Relaxed structures from a DFT study of these cases:
- B on Si's site with added H near the interface of nitrided SiO2 on 4H-SiC(11-20)
- B on Si's site near the interface of nitrided SiO2 on 4H-SiC(11-20)

They can include metastable forms and reference structures, such as a clean host or a free molecule. Learned potentials proposed many of the starting structures, and made any amorphous part.

A periodic cell (BC68H5N12O60Si106, charge -2), relaxed in r2SCAN:
252
Lattice="10.6618 0 0 0 10.0772 0 0.2082 1.0451 27.3764" pbc="T T T"
Si 2.627 0.173 0.603
C 2.714 2.136 0.557
Si 0.937 2.887 0.641
Si 8.005 0.408 0.733
Si 9.941 5.392 0.69
Si 6.19 7.822 0.717
C 6.293 9.696 0.696
Si 6.258 2.86 0.788
N 0.867 4.651 0.848
Si 4.579 5.293 0.781
Si 0.926 7.846 0.777
N 0.995 9.611 0.841
N 7.845 2.159 0.902
N 6.204 4.614 0.893
N 4.612 7.047 0.894
N 9.998 7.143 0.893
C 0.03 2.134 2.127
C 8.923 4.675 2.122
C 7.195 7.179 2.148
C 3.609 9.666 2.12
Si 0.066 0.244 2.174
Si 5.366 0.27 2.203
C 5.337 2.154 2.241
Si 3.573 2.752 2.208
Si 8.901 2.784 2.182
C 3.572 4.649 2.215
Si 1.808 5.28 2.209
Si 7.153 5.292 2.205
C 1.864 7.161 2.216
Si 3.636 7.76 2.21
Si 8.969 7.806 2.187
C 8.953 9.708 2.152
Si 2.708 0.227 3.717
Si 8.058 0.256 3.742
C 2.682 2.127 3.72
C 8.053 2.16 3.747
Si 0.907 2.761 3.729
C 0.924 4.654 3.744
Si 9.81 5.293 3.738
C 9.818 7.194 3.748
Si 6.287 7.809 3.744
C 0.927 9.695 3.733
C 6.275 9.701 3.72
Si 6.26 2.777 3.771
C 6.275 4.671 3.757
Si 4.484 5.284 3.769
C 4.505 7.184 3.757
Si 0.946 7.802 3.762
Si 0.048 0.248 5.289
Si 5.384 0.246 5.277
C 5.371 2.145 5.284
C 10.699 2.143 5.27
Si 3.59 2.76 5.282
Si 8.926 2.772 5.299
C 3.593 4.651 5.284
C 8.927 4.661 5.273
Si 1.815 5.284 5.294
Si 7.152 5.298 5.304
C 1.829 7.181 5.283
C 7.161 7.19 5.274
Si 3.611 7.807 5.294
Si 8.934 7.81 5.299
C 3.603 9.696 5.254
C 8.933 9.7 5.274
C 2.704 2.14 6.809
C 8.037 2.149 6.827
Si 0.93 2.767 6.824
Si 6.26 2.778 6.835
C 0.929 4.655 6.819
C 6.266 4.666 6.829
Si 4.487 5.291 6.835
Si 9.817 5.295 6.832
C 4.489 7.186 6.814
C 9.818 7.187 6.824
Si 0.931 7.807 6.832
Si 6.27 7.81 6.843
C 0.936 9.696 6.817
C 6.264 9.7 6.799
Si 2.711 10.324 6.818
Si 8.04 10.329 6.833
C 5.37 2.157 8.348
C 3.595 4.65 8.349
C 1.818 7.184 8.346
C 3.6 9.701 8.348
Si 5.385 10.339 8.348
C 10.705 2.143 8.353
Si 3.596 2.771 8.363
Si 8.928 2.773 8.38
C 8.93 4.66 8.361
Si 1.823 5.291 8.366
Si 7.152 5.319 8.385
C 7.144 7.2 8.367
Si 3.599 7.805 8.363
Si 8.911 7.805 8.38
C 8.938 9.697 8.354
Si 10.708 10.321 8.374
C 4.479 7.162 9.85
C 6.288 9.733 9.833
C 8.044 2.149 9.911
C 2.706 2.153 9.898
Si 0.931 2.767 9.905
Si 6.259 2.777 9.908
C 0.936 4.655 9.894
C 6.275 4.669 9.912
Si 4.497 5.294 9.891
Si 9.817 5.29 9.914
C 9.811 7.18 9.906
Si 0.942 7.8 9.907
C 0.933 9.693 9.909
Si 2.706 10.335 9.909
Si 8.045 10.33 9.901
Si 6.213 7.864 10.014
C 5.381 2.143 11.412
C 10.708 2.132 11.438
Si 3.614 2.775 11.446
C 3.634 4.668 11.432
Si 1.855 5.299 11.421
C 1.87 7.193 11.394
Si 3.757 7.86 11.435
C 3.571 9.74 11.434
C 8.941 9.693 11.441
Si 5.397 10.225 11.402
Si 8.918 2.749 11.47
C 8.922 4.648 11.453
Si 7.143 5.344 11.476
C 7.136 7.222 11.495
Si 8.913 7.8 11.462
Si 10.715 10.305 11.474
B 5.929 8.077 12.315
Si 1.025 7.777 12.948
C 6.289 9.639 12.917
C 8.023 2.101 13.044
C 2.676 2.153 13.03
Si 0.908 2.726 13
Si 6.255 2.761 12.961
C 0.951 4.628 12.967
C 6.299 4.661 13.043
Si 4.537 5.342 12.981
Si 9.862 5.283 12.955
C 4.635 7.215 12.971
C 9.902 7.166 12.97
Si 8.039 10.246 13.008
Si 2.704 10.345 12.98
C 0.958 9.669 13.071
N 5.241 2.119 14.245
N 2.066 7.09 14.213
N 10.597 1.988 14.319
N 3.542 4.629 14.299
H 6.682 7.565 14.287
Si 5.359 10.417 14.306
Si 3.674 2.873 14.436
Si 1.936 5.361 14.384
Si 3.652 7.82 14.403
N 9.026 9.553 14.367
Si 9.012 2.736 14.525
Si 7.286 5.314 14.522
Si 9.022 7.787 14.493
C 3.655 9.684 14.452
Si 10.607 10.313 14.538
C 9.05 4.634 14.56
N 7.474 7.031 14.632
H 3.157 10.027 15.368
O 6.326 10.087 15.57
O 1.006 5.088 15.729
H 8.446 2.243 15.803
O 6.477 4.753 15.832
O 9.861 7.092 15.755
Si 10.074 5.466 15.897
O 4.225 7.345 15.878
O 3.154 2.522 15.976
O 0.458 9.899 16.081
Si 6.414 10.005 17.137
O 4.155 4.673 17.159
Si 5.75 5.003 17.224
Si 3.338 3.302 17.386
O 9.604 5.021 17.4
Si 4.68 7.578 17.393
O 7.812 9.349 17.569
O 5.871 6.53 17.73
O 5.194 9.089 17.667
Si 0.548 9.952 17.697
O 6.435 1.396 17.778
O 1.911 3.552 18.087
O 0.394 1.414 18.154
O 6.385 3.988 18.315
O 1.973 9.421 18.263
O 4.212 2.461 18.486
O 3.472 7.324 18.454
O 10.106 9.124 18.58
Si 5.816 2.533 18.709
Si 0.962 2.638 19.014
Si 9.91 5 18.972
Si 8.547 9.27 18.988
O 0.469 6.022 19.316
Si 2.777 8.492 19.316
O 10.35 3.522 19.472
O 7.906 8.008 19.777
O 8.652 5.477 19.896
O 8.275 10.562 19.951
O 3.951 9.316 20.065
O 6.272 2.276 20.23
O 1.836 2.136 20.282
O 1.821 7.89 20.491
Si 0.686 6.779 20.729
Si 8.456 6.852 20.745
Si 7.207 1.177 20.955
O 9.922 7.393 21.219
Si 4.569 9.763 21.477
O 6.159 10.117 21.482
Si 2.364 1.818 21.754
O 3.757 1.021 21.87
O 1.054 5.711 21.903
O 7.486 6.618 22.015
O 8.059 1.956 22.105
O 1.181 0.965 22.477
O 4.303 8.564 22.533
O 2.657 3.154 22.63
O 9.69 4.113 22.635
O 7.011 4.215 22.922
Si 8.333 3.27 23.019
Si 0.188 5.154 23.156
Si 6.855 5.794 23.274
O 5.316 6.299 23.542
Si 4.941 7.872 23.841
O 10.185 6.363 23.97
O 6.392 8.525 24.057
Si 1.028 10.837 24.073
Si 2.321 3.386 24.197
O 1.205 4.536 24.24
O 10.139 10.717 24.44
O 1.916 9.58 24.52
O 8.59 2.784 24.55
O 7.7 5.978 24.653
O 1.652 2.054 24.822
O 8.885 8.257 25.037
O 7.563 10.522 24.992
O 3.605 3.749 25.087
Si 9.102 6.658 25.114
O 4.005 8.213 25.13
Si 8.894 1.334 25.191
Si 7.431 8.935 25.198
Si 2.851 9.168 25.777
Si 4.038 3.999 26.627
O 9.536 6.127 26.576
O 6.905 8.408 26.62
O 3.389 10.492 26.607
O 9.156 1.323 26.774
O 5.592 3.483 26.825
H 0.409 3.625 26.776
O 4.108 5.628 26.838
O 1.877 8.369 26.79
H 5.962 11.088 27.182

A periodic cell (BC68H5N12O60Si106, charge -2), relaxed in r2SCAN:
252
Lattice="10.6618 0 0 0 10.0772 0 0.2082 1.0451 27.3764" pbc="T T T"
Si 2.633 0.168 0.607
C 2.719 2.129 0.562
Si 0.943 2.878 0.643
Si 8.013 0.4 0.733
Si 9.947 5.383 0.69
Si 6.196 7.813 0.722
C 6.3 9.687 0.702
Si 6.262 2.851 0.79
N 0.873 4.642 0.85
Si 4.585 5.284 0.786
Si 0.932 7.838 0.777
N 1.002 9.603 0.846
N 7.849 2.15 0.904
N 6.209 4.604 0.896
N 4.62 7.037 0.903
N 10.005 7.135 0.895
C 0.036 2.125 2.13
C 8.929 4.665 2.122
C 3.616 9.656 2.126
Si 0.072 0.235 2.177
Si 5.373 0.26 2.207
C 5.343 2.144 2.244
Si 3.578 2.743 2.212
Si 8.906 2.775 2.182
C 3.579 4.639 2.22
Si 1.814 5.27 2.211
Si 7.159 5.281 2.207
C 1.871 7.151 2.217
C 7.202 7.168 2.154
Si 3.643 7.75 2.216
Si 8.977 7.796 2.188
C 8.959 9.698 2.153
Si 2.715 0.215 3.72
Si 8.065 0.245 3.742
C 2.688 2.115 3.725
C 8.059 2.149 3.747
Si 0.913 2.749 3.731
C 0.93 4.642 3.746
Si 9.816 5.281 3.737
C 9.826 7.182 3.747
Si 6.294 7.796 3.747
C 0.934 9.684 3.736
C 6.282 9.688 3.726
Si 6.266 2.764 3.773
C 6.28 4.659 3.759
Si 4.49 5.272 3.773
C 4.513 7.172 3.765
Si 0.953 7.791 3.763
Si 0.056 0.235 5.291
Si 5.391 0.235 5.285
C 0.044 2.13 5.272
C 5.376 2.131 5.287
Si 3.595 2.747 5.286
Si 8.932 2.759 5.299
C 3.598 4.637 5.289
C 8.933 4.649 5.271
Si 1.82 5.27 5.296
Si 7.158 5.281 5.304
C 1.836 7.167 5.285
C 7.17 7.175 5.28
Si 3.616 7.793 5.302
Si 8.945 7.798 5.299
C 3.61 9.682 5.26
C 8.941 9.687 5.27
C 2.711 2.128 6.816
C 8.043 2.135 6.823
Si 0.934 2.753 6.828
Si 6.266 2.759 6.836
C 0.934 4.642 6.82
C 6.268 4.647 6.826
Si 4.491 5.274 6.839
Si 9.822 5.281 6.831
C 4.5 7.169 6.826
C 9.827 7.173 6.82
Si 0.942 7.793 6.834
Si 6.278 7.796 6.84
C 0.944 9.682 6.82
C 6.274 9.684 6.809
Si 2.72 10.311 6.824
Si 8.051 10.314 6.826
C 1.834 7.17 8.348
C 3.613 9.681 8.346
C 8.94 9.684 8.344
C 5.377 2.134 8.353
C 10.707 2.129 8.353
Si 3.602 2.753 8.373
Si 8.93 2.76 8.379
C 3.598 4.642 8.359
C 8.931 4.646 8.354
Si 1.821 5.277 8.37
Si 7.156 5.283 8.38
C 7.16 7.172 8.365
Si 3.61 7.793 8.377
Si 8.939 7.793 8.386
Si 5.389 10.313 8.364
Si 10.713 10.311 8.381
C 2.708 2.118 9.9
C 8.038 2.139 9.901
Si 0.929 2.751 9.908
Si 6.265 2.761 9.905
C 0.924 4.638 9.887
C 6.267 4.652 9.901
Si 4.495 5.276 9.908
Si 9.807 5.294 9.914
C 4.5 7.171 9.902
C 9.823 7.177 9.896
Si 0.922 7.786 9.895
Si 6.29 7.798 9.945
C 0.955 9.678 9.905
C 6.284 9.685 9.872
Si 2.726 10.298 9.906
Si 8.066 10.323 9.901
C 5.385 2.124 11.42
C 10.712 2.134 11.434
Si 3.599 2.736 11.449
C 3.597 4.62 11.417
C 8.907 4.638 11.44
Si 1.819 5.258 11.424
C 1.823 7.162 11.396
Si 3.586 7.78 11.436
C 3.611 9.674 11.436
C 8.987 9.73 11.384
Si 5.42 10.28 11.437
Si 8.911 2.739 11.478
Si 7.132 5.329 11.462
C 7.164 7.205 11.457
Si 8.906 7.859 11.523
Si 10.729 10.316 11.46
Si 9.836 5.289 12.945
C 9.927 7.15 12.934
B 7.114 8.058 12.905
C 6.319 9.62 12.917
C 2.672 2.116 13.026
C 8.032 2.101 13.034
Si 0.9 2.719 13.003
Si 6.27 2.749 12.981
C 0.925 4.61 12.963
C 6.231 4.654 13.007
Si 4.437 5.248 12.99
C 4.362 7.093 12.997
H 5.389 7.439 12.965
Si 0.983 7.776 12.97
Si 8.088 10.15 12.992
Si 2.718 10.309 12.99
C 0.962 9.675 13.066
N 5.233 2.094 14.247
N 7.306 7.166 14.205
N 10.6 2.031 14.328
N 3.461 4.578 14.319
N 1.957 7.091 14.27
Si 8.888 7.87 14.314
Si 5.378 10.376 14.306
Si 1.851 5.349 14.408
Si 7.211 5.45 14.405
N 9.065 9.638 14.395
Si 3.654 2.827 14.452
Si 8.986 2.772 14.507
C 8.971 4.683 14.522
Si 3.538 7.794 14.476
C 3.657 9.653 14.47
Si 10.624 10.356 14.558
H 3.164 10.037 15.373
O 6.339 10.082 15.574
O 0.879 5.137 15.726
O 9.622 7.151 15.687
H 8.431 2.288 15.795
O 6.468 4.965 15.784
Si 9.939 5.555 15.861
O 4.14 7.297 15.918
O 3.159 2.476 15.999
O 0.518 9.932 16.086
O 4.16 4.664 17.118
Si 6.382 9.99 17.14
Si 5.744 5.047 17.19
Si 3.343 3.302 17.387
O 9.516 5.121 17.39
Si 4.623 7.577 17.419
O 5.13 9.097 17.638
O 7.763 9.321 17.594
Si 0.545 9.983 17.701
O 6.404 1.377 17.788
O 5.818 6.547 17.785
O 1.912 3.574 18.071
O 0.375 1.443 18.159
O 6.415 3.986 18.215
O 1.96 9.46 18.304
O 4.219 2.501 18.514
O 3.418 7.329 18.481
O 10.088 9.15 18.562
Si 5.831 2.56 18.686
Si 9.87 5.056 18.946
Si 0.939 2.682 18.996
Si 8.535 9.289 18.992
O 0.437 6.068 19.311
Si 2.751 8.511 19.343
O 10.324 3.574 19.42
O 7.904 8.045 19.817
O 8.63 5.506 19.912
O 8.279 10.596 19.939
O 3.953 9.314 20.072
O 6.314 2.345 20.208
O 1.797 2.195 20.285
O 1.8 7.915 20.524
Si 0.668 6.795 20.736
Si 8.446 6.876 20.767
Si 7.213 1.219 20.938
O 9.912 7.405 21.251
Si 4.568 9.797 21.47
O 6.151 10.17 21.46
Si 2.348 1.849 21.74
O 3.743 1.054 21.837
O 1.045 5.713 21.897
O 7.476 6.636 22.036
O 8.058 1.973 22.11
O 1.18 0.982 22.473
O 4.313 8.61 22.544
O 2.651 3.174 22.633
O 9.688 4.119 22.645
O 7.007 4.228 22.939
Si 8.329 3.281 23.028
Si 0.186 5.162 23.157
Si 6.847 5.807 23.287
O 5.308 6.317 23.548
Si 4.945 7.894 23.84
O 10.181 6.369 23.973
O 6.4 8.535 24.062
Si 1.027 10.848 24.067
Si 2.317 3.397 24.198
O 1.205 4.551 24.246
O 10.138 10.725 24.435
O 1.914 9.592 24.521
O 8.586 2.79 24.56
O 7.692 5.991 24.668
O 1.646 2.065 24.822
O 7.564 10.526 25.008
O 3.603 3.749 25.092
Si 9.102 6.662 25.119
O 4.008 8.225 25.132
O 8.892 8.263 25.05
Si 8.897 1.339 25.193
Si 7.437 8.938 25.206
Si 2.85 9.175 25.774
Si 4.04 3.993 26.629
O 9.54 6.122 26.578
O 6.909 8.402 26.626
O 3.393 10.494 26.61
O 9.167 1.322 26.777
O 5.594 3.474 26.829
H 0.414 3.615 26.779
O 4.112 5.622 26.845
O 1.882 8.369 26.789
H 5.967 11.078 27.189

A periodic cell (BC68H5N12O60Si106, charge -1, net moment 1 μB), relaxed in r2SCAN:
252
Lattice="10.6618 0 0 0 10.0772 0 0.2082 1.0451 27.3764" pbc="T T T"
Si 2.629 0.174 0.598
C 2.717 2.137 0.557
Si 0.941 2.889 0.636
Si 8.008 0.409 0.727
Si 9.943 5.393 0.684
Si 6.192 7.823 0.713
C 6.295 9.697 0.696
Si 6.26 2.862 0.784
N 0.869 4.652 0.849
Si 4.58 5.294 0.778
Si 0.928 7.847 0.773
N 0.997 9.612 0.843
N 7.847 2.16 0.904
N 6.205 4.615 0.894
N 4.615 7.047 0.898
N 10 7.144 0.895
C 0.033 2.136 2.128
C 8.926 4.676 2.122
C 3.611 9.668 2.122
Si 0.068 0.247 2.17
Si 5.368 0.272 2.199
C 5.34 2.156 2.241
Si 3.575 2.754 2.203
Si 8.903 2.786 2.177
C 3.575 4.651 2.215
Si 1.811 5.281 2.205
Si 7.156 5.294 2.201
C 1.866 7.162 2.217
C 7.196 7.181 2.151
Si 3.638 7.762 2.208
Si 8.971 7.808 2.183
C 8.954 9.71 2.152
Si 2.711 0.229 3.712
Si 8.061 0.258 3.737
C 2.685 2.128 3.721
C 8.056 2.162 3.747
Si 0.909 2.762 3.724
C 0.926 4.655 3.745
Si 9.812 5.294 3.732
C 9.82 7.195 3.749
Si 6.289 7.81 3.738
C 0.929 9.697 3.735
C 6.277 9.702 3.722
Si 6.263 2.778 3.766
C 6.277 4.672 3.758
Si 4.486 5.285 3.764
C 4.508 7.186 3.76
Si 0.948 7.804 3.757
Si 5.385 0.25 5.273
Si 0.051 0.25 5.284
C 0.041 2.145 5.271
C 5.373 2.147 5.285
Si 3.591 2.763 5.277
Si 8.929 2.773 5.294
C 3.595 4.652 5.286
C 8.93 4.663 5.273
Si 1.817 5.285 5.288
Si 7.155 5.297 5.298
C 1.83 7.182 5.285
C 7.164 7.19 5.276
Si 3.611 7.809 5.29
Si 8.938 7.811 5.293
C 3.604 9.698 5.257
C 8.935 9.7 5.275
C 2.707 2.145 6.813
C 8.04 2.15 6.827
Si 0.931 2.769 6.82
Si 6.262 2.777 6.829
C 0.932 4.657 6.82
C 6.267 4.666 6.83
Si 4.488 5.291 6.829
Si 9.82 5.294 6.826
C 4.491 7.187 6.819
C 9.822 7.187 6.825
Si 0.935 7.809 6.826
Si 6.269 7.812 6.827
C 0.937 9.698 6.82
C 6.267 9.701 6.804
Si 2.712 10.328 6.814
Si 8.044 10.331 6.825
C 3.6 9.704 8.349
Si 5.382 10.338 8.346
C 10.707 2.145 8.355
C 5.374 2.157 8.352
Si 3.597 2.774 8.363
Si 8.93 2.772 8.375
C 3.598 4.658 8.354
C 8.931 4.66 8.361
Si 1.822 5.292 8.362
Si 7.156 5.306 8.376
C 1.82 7.186 8.351
C 7.154 7.194 8.358
Si 3.6 7.811 8.361
Si 8.925 7.809 8.372
C 8.937 9.699 8.357
Si 10.71 10.326 8.372
C 8.041 2.149 9.912
C 2.707 2.154 9.903
Si 0.928 2.767 9.904
Si 6.263 2.784 9.899
C 0.934 4.655 9.895
C 6.276 4.676 9.912
Si 4.497 5.299 9.891
Si 9.815 5.288 9.912
C 4.492 7.184 9.872
C 9.806 7.181 9.909
Si 0.933 7.804 9.899
Si 6.256 7.834 9.935
C 0.935 9.695 9.913
C 6.277 9.716 9.853
Si 2.71 10.334 9.904
Si 8.046 10.33 9.902
C 10.704 2.135 11.44
C 5.383 2.16 11.415
Si 3.604 2.783 11.448
C 3.634 4.676 11.432
Si 1.847 5.287 11.422
C 1.851 7.188 11.398
Si 3.668 7.832 11.43
C 3.592 9.724 11.432
C 8.939 9.695 11.443
Si 5.396 10.303 11.398
Si 8.914 2.75 11.47
C 8.918 4.654 11.454
Si 7.14 5.341 11.478
C 7.111 7.24 11.496
Si 8.913 7.806 11.463
Si 10.712 10.31 11.475
B 6.012 8.024 12.459
C 4.642 7.235 12.948
C 6.275 9.62 12.899
C 8.02 2.1 13.047
C 2.677 2.154 13.028
Si 0.904 2.727 13.002
Si 6.26 2.768 12.974
C 0.95 4.629 12.968
C 6.299 4.666 13.046
Si 4.537 5.34 12.979
Si 9.858 5.282 12.959
C 9.89 7.166 12.97
Si 1.013 7.781 12.961
Si 8.042 10.245 13.01
Si 2.706 10.345 12.983
C 0.956 9.672 13.071
N 5.241 2.111 14.244
N 2.071 7.089 14.206
N 10.595 1.993 14.318
N 3.545 4.633 14.293
Si 5.354 10.412 14.311
Si 3.674 2.874 14.442
Si 1.937 5.359 14.387
Si 3.651 7.826 14.405
N 9.025 9.556 14.366
Si 9.012 2.741 14.532
Si 7.283 5.314 14.535
Si 9.034 7.793 14.506
C 3.651 9.685 14.455
Si 10.61 10.32 14.548
C 9.049 4.642 14.561
N 7.49 7.029 14.652
H 6.663 7.606 14.701
H 3.151 10.027 15.37
O 6.338 10.05 15.55
O 1.01 5.084 15.726
O 9.901 7.105 15.747
H 8.443 2.247 15.808
O 6.454 4.763 15.827
Si 10.081 5.474 15.907
O 4.265 7.337 15.85
O 3.151 2.527 15.972
O 0.462 9.899 16.077
Si 6.411 10.005 17.129
O 4.144 4.674 17.156
Si 5.738 5.003 17.232
Si 3.328 3.302 17.393
O 9.596 5.031 17.397
Si 4.673 7.579 17.387
O 5.18 9.095 17.642
O 7.803 9.345 17.565
O 6.42 1.407 17.734
O 5.865 6.533 17.727
Si 0.545 9.954 17.702
O 0.381 1.417 18.144
O 1.897 3.548 18.08
O 6.38 3.985 18.309
O 1.973 9.431 18.265
O 3.448 7.325 18.417
O 4.207 2.458 18.481
O 10.1 9.117 18.565
Si 5.812 2.527 18.7
Si 0.948 2.636 19.014
Si 9.9 5.001 18.976
Si 8.543 9.264 18.988
O 0.462 6.019 19.312
Si 2.772 8.488 19.311
O 10.333 3.519 19.461
O 7.9 8.003 19.771
O 8.64 5.477 19.893
O 8.274 10.56 19.94
O 3.968 9.283 20.055
O 6.273 2.259 20.212
O 1.823 2.135 20.278
O 1.817 7.885 20.48
Si 0.681 6.775 20.727
Si 8.45 6.851 20.748
Si 7.207 1.169 20.953
O 9.917 7.393 21.212
Si 4.572 9.75 21.471
O 6.161 10.107 21.475
Si 2.362 1.811 21.747
O 3.754 1.011 21.837
O 1.05 5.707 21.897
O 7.481 6.618 22.016
O 8.055 1.953 22.098
O 1.183 0.957 22.474
O 4.3 8.563 22.536
O 2.664 3.144 22.625
O 9.689 4.108 22.628
O 7.01 4.212 22.918
Si 8.332 3.267 23.015
Si 0.187 5.147 23.152
Si 6.852 5.79 23.275
O 5.314 6.296 23.544
Si 4.942 7.869 23.842
O 10.185 6.356 23.968
O 6.393 8.522 24.057
Si 1.03 10.832 24.071
Si 2.324 3.38 24.19
O 1.207 4.528 24.233
O 10.141 10.713 24.439
O 8.59 2.78 24.546
O 1.917 9.575 24.521
O 7.698 5.973 24.653
O 1.657 2.049 24.82
O 8.887 8.253 25.036
O 7.565 10.519 24.997
O 3.605 3.747 25.084
Si 9.102 6.653 25.11
O 4.009 8.21 25.135
Si 8.896 1.331 25.187
Si 7.433 8.931 25.196
Si 2.854 9.165 25.775
Si 4.04 3.999 26.62
O 9.536 6.125 26.575
O 6.91 8.405 26.622
O 3.392 10.49 26.61
O 9.16 1.326 26.773
O 5.593 3.483 26.826
H 0.409 3.625 26.774
O 4.109 5.628 26.839
O 1.882 8.368 26.794
H 5.964 11.088 27.182
